formula, symmetry, method, remark, excess enthalpy over a mechanical mixture of P4/mmm Rb₂KTeH and P4/mmm Rb₂AgTeH [meV atom⁻¹]
Rb4KAgTe2H2, I4/mmm, vdW-DF2, doubtful: the cell and its end members may not have kept one structure, -13.16